| Formula | Symmetry | Method | Calculated bandgap energy [eV] |
|---|---|---|---|
| Ti-Zn compound Ti5Zn | P4/mmm | WC | 0.00 |